Computed values

Q: What does r2SCAN+rVV10 give for AuAg2SiSe4 (I-42m, tetragonal)?
A: The plasma frequency is 2.13 eV, the rms Fermi velocity is 2.23 ×10⁵ m/s, the resistivity times mean free path is 25.9 ×10⁻¹⁶ Ω m², the lowest plasma frequency is 1.77 eV, the highest plasma frequency is 2.29 eV and the resistivity times mean free path along best axis is 21.6 ×10⁻¹⁶ Ω m².